Computed values

cubic tantalum metal in Im-3m, Sb dissolved
functional: PBEsol on r2SCAN geometries
remark: the same calculation in r2SCAN missed its lab check on differences between solutes
equilibrium activation energy of diffusion by vacancies, from its most stable site: 3.78 eV

cubic elemental silver in Fm-3m, Os dissolved
functional: RPBE on r2SCAN geometries
remark: the same calculation in r2SCAN missed its lab check on differences between solutes
equilibrium activation energy of diffusion by vacancies, from its most stable site: 1.98 eV